Calculated properties

La3PS2 in Immm; r²SCAN+rVV10; volume 26 Å³/atom
CaCs4Cl6 in R-3c; r²SCAN+rVV10; volume 36 Å³/atom